We ran SCAN on GeSiC2 in R3m and found that its mh* (harmonic average over directions) is 0.376 m₀. When Ca2PI in R-3m is calculated with PBEsol, the mh* (harmonic average over directions) is 0.639 m₀, the G_VRH is 23.14 GPa, the isotropic Young's modulus in the Voigt–Reuss–Hill (VRH) scheme is 57.37 GPa, the elastic stiffness coefficient c11 is 76.11 GPa, the elastic stiffness coefficient c12 is 21.34 GPa and the elastic stiffness coefficient c13 is 20.50 GPa. We ran PBEsol on PtHfSi in F-43m and found that its mh* (harmonic average over directions) is 0.425 m₀, its G_VRH is 70.26 GPa, its isotropic Young's modulus in the Voigt–Reuss–Hill (VRH) scheme is 185.9 GPa, its elastic stiffness coefficient c11 is 245.8 GPa and its elastic stiffness coefficient c12 is 139.0 GPa. When Al2GaP2As in P3m1 is calculated with PBEsol, the mh* (harmonic average over directions) is 0.214 m₀.